{"formula": "gaseous AlH2(NH2)", "case": "name: amidodihydridoaluminium", "xc": "B2GP-PLYP-D3(BJ)//ωB97X-D3(BJ)", "remark": "not checked against measurements; the ion is at best metastable", "adiabatic electron affinity [eV]": -0.25, "anion vertical electron detachment energy (VEDE) [eV]": 0.42}
{"formula": "gaseous C2H5Cl", "case": "name: chloroethane", "xc": "PBE0-D3(BJ)//ωB97X-D3(BJ)", "remark": "not checked against measurements", "adiabatic electron affinity (anion is a weakly bound complex of fragments) [eV]": 0.19}
{"formula": "gaseous SeCl", "case": "name: selenium monochloride", "xc": "ωB97M-V//ωB97X-D3(BJ)", "adiabatic electron affinity [eV]": 2.39}
{"formula": "gaseous Nb(O)H", "case": "name: hydridooxoniobium", "xc": "B2GP-PLYP-D3(BJ)//ωB97X-D3(BJ)", "remark": "not checked against measurements; a ground state's spin is unsure", "adiabatic electron affinity [eV]": 0.97, "anion vertical electron detachment energy (VEDE) [eV]": 1.10}
{"formula": "gaseous SiF3(Me-amd)", "case": "name: (N,N'-dimethylacetamidinato)trifluorosilane", "xc": "PBE0-D3(BJ)//ωB97X-D3(BJ)", "remark": "not checked against measurements; the ion is at best metastable; a dipole-bound anion wouldn't show in this basis", "adiabatic electron affinity [eV]": -0.01}
{"formula": "gaseous NiI(NH2)", "case": "name: amidoiodonickel", "xc": "r2SCAN-D4//ωB97X-D3(BJ)", "remark": "not checked against measurements", "adiabatic electron affinity [eV]": 1.99}
{"formula": "gaseous HfF3(OH2)", "case": "name: aquatrifluorohafnium", "xc": "ωB97M-V//ωB97X-D3(BJ)", "remark": "not checked against measurements", "adiabatic electron affinity (anion is a weakly bound complex of fragments) [eV]": 0.88}
{"formula": "gaseous Mo(CO)", "case": "name: carbonylmolybdenum", "xc": "CCSD(T)//ωB97X-D3(BJ)", "remark": "not checked against measurements; a ground state's spin is unsure", "adiabatic electron affinity [eV]": 1.03, "anion vertical electron detachment energy (VEDE) [eV]": 1.03}